DFT results

gas-phase formation of MoOCl3I and SiH2ClI from MoOCl4 and SiH2I2 via ligand exchange by PBE0-D3(BJ)//ωB97X-D3(BJ) (remark: not checked against measurements) => enthalpy barrier at 298 K with respect to the free reactants on the singlet potential energy surface 60.9 kJ/mol
atomic O adsorbed on amorphous Al2O3 with 7.2 OH per nm², coverage 0.90 per nm² by r2SCAN+rVV10 (remark: not checked against measurements; one small patch, and a learned potential made the glass; the surface is metastable, as it has a lower form; at best metastable, as a reacted form is lower in r2SCAN+rVV10; a bond of the surface opens) => adsorption energy, defined as E(adsorbate/surface) − E(surface) − E(free adsorbate) -1.85 eV, binding energy relative to ½ O2 (negative = more stable than ½ O2) 0.98 eV